First-principles data

crystal & case & method & remark & quadrupole coupling C_Q of ¹⁷O [MHz] \\
\hline
a-InGaZnO4 cooled at a rate of 3 × 10¹² K/s & O atom (bonded to 3 In and 1 Ga at 1.90 to 2.27 Å), quenched structure 3, no defects & HSE06 on r²SCAN geometries & such values missed their lab check; a learned potential made the glass & -2.92 \\